Computed values

Crystal	Symmetry	System	Theory	Remark	Result	expt.
ordered MoS1.5Te0.5	P3m1, no. 156	neutral Mo-on-S antisite defect (MoS) (site 1 of 6), 36-atom cell	LDA	doubtful: the moment doesn't fit the electron count, so bands are partly filled on this k-mesh	total spin magnetic moment of the cell 2.125 μ_B; largest local spin magnetic moment μ_spin 1.482 μ_B	-
1T-HfS2	-	-	r2SCAN+D3(BJ)	-	cell parameter a 3.620 Å; c-axis length 5.864 Å; crystal density 6.053 g cm⁻³; avg. NN distance r_NN 2.534 Å; mean interlayer distance 5.864 Å	a = 3.62, c = 5.82 Å (CdI2 type), density 6.03 g/cm³ (hexagonal, theoretical density)
Al2Cu(001) slab	C2/m, no. 12	13.5 Å film	PBE	-	avg. NN distance r_NN 2.620 Å; distance between the top and bottom atomic planes of the slab 11.41 Å; smallest interatomic separation 2.579 Å	-
rock-salt ThN	Fm-3m, no. 225	Cl on the N site (ClN), 1 in 16	r2SCAN+SOC	-	D(E) averaged from about 0.4 eV below to about 0.4 eV above E_F 0.419 states/eV per atom	-